First-principles data

Within hybrid DFT (HSE06), B6 S12 Sn1 Sr2 [R-3] is found to have a calculated band gap of 2.39 eV. H6 K2 O6 Ti1 [R-3] was studied in r2SCAN, of the electrons alone, at long wavelengths, where its real part of the refractive index equals 1.731 and its n_max − n_min equals 0.072.